At the PBEsol ΔSCF on r2SCAN+rVV10 geometries level, a surface Ru atom (bonded to 6 Al and 4 Ru, and to I of the adsorbate; 0.1 Å above the adsorbate-free surface's top heavy atom; one of 4 alike) beside intact adsorbed SiI4 on bare (110) face of RuAl (surface concentration Γ = 1.00 nm⁻²) (remark: its lab check passed, but had no case like this; at best metastable, as a reacted form is lower) shows a binding energy offset of the ruthenium 3d5/2 photoemission peak from the substrate's own peak of -0.01 eV.